DFT results

rev-vdW-DF2 predicts that Mo(CH2CCH2)Cp(CO)2 adsorbed on Mo(111) has a shortest bond from adsorbate Mo to surface Mo of 2.82 Å, a shortest bond from adsorbate C to surface Mo of 2.12 Å, a shortest bond from adsorbate H to surface Mo of 2.17 Å, a shortest bond from adsorbate O to surface Mo of 2.07 Å, a longest Mo-C bond length within the adsorbate of 2.36 Å and a longest C-C bond length within the adsorbate of 1.49 Å.

HSE06 gives Ta_i in rutile SnO2 (remark: a lower state may be missing; spin-orbit coupling matters here, and is left out; less sure for a partly filled d or f shell; an unsure finite-size correction; the host's gap may be too narrow; this method missed its lab check) a transition level above valence band (+5/+3) of 2.23 eV and a transition level below conduction band (+5/+3) of 0.63 eV.

LDA on r2SCAN geometries gives the (111) coherent twin boundary in SiC [F-43m] (rotational twin, n-type, carrier concentration 10×10^20 cm^-3) (remark: not checked against measurements) a fault energy of 31.8 mJ/m².

harmonic transition-state theory on RPBE//rev-vdW-DF2 gives the reaction TiF4* + Si* → TiF3* + SiF* on Si-terminated C54-TiSi2(111) (remark: the surface itself rearranges; the saddle is only one stage's, and another may be higher; DFT didn't follow the whole path) a log10 of the forward rate constant in s⁻¹ (200 °C, per site at unit coverages) of 4.3, a log10 of the forward rate constant in s⁻¹ (300 °C, per site at unit coverages) of 5.6 and a log10 of the forward rate constant in s⁻¹ (400 °C, per site at unit coverages) of 6.6.